Computed values

HSE gives the point defect Y_{Ca} in cubic calcium fluoride (total magnetic moment 1 μB for q = 0 and 0 μB for q = -1, metastable configuration at q = 0) (remark: one charge is never the lowest (negative U); such energies were too low in their lab check) a vertical photoionization energy (electron release from charge -1) of 2.45 eV and a vertical emission energy if radiative (hole capture at charge -1) of 6.99 eV. DD-r²SCAN gives the V_{Ga}–P_{N} pair in gallium nitride (net magnetization 0 μB (q = -1), 1 μB (q = -2)) (remark: the same atoms are lower as another defect; a lower electronic state was found; such values missed their lab check) a vertical photoionization energy (electron release from charge -2) of 1.95 eV and a vertical emission energy if radiative (hole capture at charge -2) of 1.74 eV. HISS gives the V_{O}–Ca_{Hf} pair in baddeleyite-type hafnium oxide (at the O site with 3 Hf neighbors (average distance 2.08 Å), spin moment 1 μB in the -1 charge state and 0 μB in the -2 charge state, with the -2 charge state in a metastable structure) (remark: such values missed their lab check) a vertical photoionization energy (electron release from charge -2) of 1.94 eV. r²SCAN gives the point defect F_{O} in HZO (Pc, #7) (at an O site coordinated by 1 Hf and 2 Zr (mean distance 2.11 Å), magnetic moment 1 μB in charge state 0 and 0 μB in charge state -1) (remark: one charge would lose its carrier to a band; such energies were too low in their lab check) a vertical photoionization energy (electron release from charge -1) of 1.13 eV. r²SCAN gives the S_{O}–F_{O} pair in alpha-quartz silica (P3221, #154) (total magnetic moment 1 μB for q = 0 and 0 μB for q = -1, metastable configuration at q = 0) (remark: it has rearranged away from the named sites; one charge is never the lowest (negative U); such energies were too low in their lab check) a vertical photoionization energy (electron release from charge -1) of 4.81 eV and a vertical emission energy if radiative (hole capture at charge -1) of 1.79 eV. HSE predicts that Cr on Zn's site in wurtzite ZnO (P63mc) (net spin 2 μB at charge +2 and 3 μB at charge +1) (remark: such energies were too low in their lab check) has a vertical photoionization energy (electron release from charge +1) of 2.31 eV and a vertical emission energy if radiative (hole capture at charge +1) of 0.24 eV. r²SCAN predicts that the point defect Zn_{Si} in zinc-blende SiGe (atomically ordered alloy, net magnetization 2 μB/cell (q = 0), 1 μB/cell (q = -1)) (remark: the spin is unsure; depends on the cell's size; such energies were too low in their lab check) has a vertical photoionization energy (electron release from charge -1) of 0.68 eV and a vertical emission energy if radiative (hole capture at charge -1) of 0.09 eV. DD-r²SCAN gives the point defect Sb_{Ga} in gallium antimonide (net magnetization 1 μB (q = +1), 0 μB (q = 0)) (remark: such values missed their lab check) a vertical photoionization energy (electron release from charge 0) of 0.14 eV, a vertical emission energy if radiative (hole capture at charge 0) of 0.57 eV and a vertical photoionization energy (hole release from charge +1) of 0.68 eV. r²SCAN gives Pd on Ga's site in zinc-blende GaP (F-43m) (net spin 1 μB at charge -2 and 0 μB at charge -3) (remark: such energies were too low in their lab check) a vertical photoionization energy (electron release from charge -3) of 0.32 eV, a vertical emission energy if radiative (hole capture at charge -3) of 1.53 eV and a vertical photoionization energy (hole release from charge -2) of 1.84 eV. HISS predicts that the point defect C_{O} in baddeleyite (zirconia) (O site surrounded by 3 Zr atoms averaging 2.09 Å away, m_tot(q = +3) = 1 μB, m_tot(q = +2) = 2 μB) (remark: it has rearranged away from the named sites; one charge is never the lowest (negative U); the spin is unsure; such values missed their lab check) has a vertical photoionization energy (electron release from charge +2) of 4.80 eV. DD-r²SCAN predicts that the V_{Ga}–S_{O} pair in β-gallium oxide (C2/m, #12) (mean bond lengths 1.84 Å to the 4 O neighbours of the Ga site and 1.87 Å to the 3 Ga neighbours of the O site, net magnetization 0 μB at charge +3 and 1 μB at charge +2) (remark: it has rearranged away from the named sites; the same atoms are lower as another defect; one charge is never the lowest (negative U); such values missed their lab check) has a vertical photoionization energy (electron release from charge +2) of 3.14 eV. r²SCAN predicts that F on O's site in cubic Y2O3 (Ia-3) (net spin 1 μB at charge 0 and 0 μB at charge -1, in a metastable form at charge -1) (remark: a lower electronic state was found; one charge would lose its carrier to a band; such energies were too low in their lab check) has a vertical photoionization energy (electron release from charge -1) of 0.70 eV.